Calculated properties

| Crystal | Case | Method | Remark | Unrelaxed removal energy of neutral N (all atoms fixed) [eV] |
|---|---|---|---|---|
| bare TiN(100) | recoil ejection of N from the surface, kick 50° from the outward normal at a random open azimuth to the N atom, which has 5 N-Ti bonds to the surface and is outermost, 0.71 nm² cell at 0 K | PBEsol on r²SCAN geometries | not checked against measurements | 8.94 |